Compound, Space group, Method, Remark, Electronic density of states near the Fermi level (within about 0.4 eV) [states/eV per atom]
tetragonal NbZrO4, P-4m2, PBEsol, doubtful, 0.503